DFT results

At the r2SCAN level, YPdSn2 in P4/nmm shows a nearest neighbours (Pd–Sn) of 2.73 Å, a nearest neighbours (Sn–Sn) of 3.13 Å and a nearest neighbours (Y–Pd) of 3.14 Å.
At the r2SCAN+rVV10 level, tetragonal GaBi in P4/nmm shows a nearest neighbours (Ga–Ga) of 2.67 Å and a nearest neighbours (Ga–Bi) of 2.74 Å.
At the r2SCAN level, tetragonal SrPd4Ag2 in I4/mmm shows a nearest neighbours (Ag–Ag) of 2.68 Å, a nearest neighbours (Pd–Pd) of 2.72 Å and a nearest neighbours (Sr–Pd) of 2.96 Å.
According to r2SCAN, tetragonal Sc5Mg2Ni2Rh in P4/mbm has a nearest neighbours (Sc–Ni) of 2.56 Å, a nearest neighbours (Sc–Rh) of 2.80 Å and a nearest neighbours (Mg–Ni) of 2.97 Å.
According to r2SCAN, orthorhombic HfMn2Al10 in Cmcm has a nearest neighbours (Mn–Al) of 2.51 Å, a nearest neighbours (Al–Al) of 2.58 Å and a nearest neighbours (Hf–Al) of 3.02 Å.
At the r2SCAN+rVV10 level, monoclinic SrGa2Bi2 in P2/m shows a nearest neighbours (Ga–Ga) of 2.42 Å, a nearest neighbours (Ga–Bi) of 2.77 Å and a nearest neighbours (Sr–Bi) of 3.36 Å.
According to r2SCAN, monoclinic Sr2RhSbO6 in P21/c has a nearest neighbours (Sb–O) of 1.99 Å, a nearest neighbours (Rh–O) of 2.06 Å and a nearest neighbours (Sr–O) of 2.47 Å.
According to r2SCAN, rhombohedral Cs3Ac3PuO8 in R-3m has a nearest neighbours (Pu–O) of 2.28 Å, a nearest neighbours (Ac–O) of 2.50 Å and a nearest neighbours (Cs–O) of 3.17 Å.
According to r2SCAN, orthorhombic Sr3CrN3 in Cmcm has a nearest neighbours (Cr–N) of 1.75 Å and a nearest neighbours (Sr–N) of 2.54 Å.
At the r2SCAN level, β′-Mg9Si5 shows a nearest neighbours (Si–Si) of 2.48 Å and a nearest neighbours (Mg–Si) of 2.65 Å.
According to r2SCAN, monoclinic Ag3GeBr2F6 in C2/m has a nearest neighbours (Ge–F) of 1.79 Å, a nearest neighbours (Ag–F) of 2.47 Å and a nearest neighbours (Ag–Br) of 2.58 Å.
At the r2SCAN level, hexagonal Ba3Sr2InAl5 in P-6m2 shows a nearest neighbours (Al–Al) of 2.72 Å, a nearest neighbours (Ba–In) of 3.49 Å, a nearest neighbours (Ba–Al) of 3.50 Å and a nearest neighbours (Sr–Al) of 3.67 Å.